4H-SiC, Cr atom occupying a Si lattice site, 4H polytype, charge -1, spin 3/2, on the quasi-cubic site of Si, about Cs symmetry, nucleus: Si with 4 C at 1.86 to 1.90 Å, 3.05 Å from the atom with the most spin, mean of 2 alike | HSE06 | net spin within the atom's Voronoi cell: 0.005 electrons | spin-up minus spin-down s occupation in the atom's PAW sphere: 0.003 electrons | PAW-sphere p spin population of the atom: 0.004 electrons | d-projected spin magnetization within the atom's PAW sphere: -0.001 electrons
c-Si, F–Zn defect pair (F_i–Zn_Si), charge +1, spin 1, about Cs symmetry, nucleus: Si with 4 Si at 2.34 to 2.36 Å, 6.81 Å from the atom with the most spin, mean of 2 alike | HSE06 (remark: the ground state is unsure; not fully relaxed; sensitive to the k-mesh) | net spin within the atom's Voronoi cell: 0.038 electrons | spin-up minus spin-down s occupation in the atom's PAW sphere: 0.002 electrons | PAW-sphere p spin population of the atom: 0.016 electrons | d-projected spin magnetization within the atom's PAW sphere: 0.001 electrons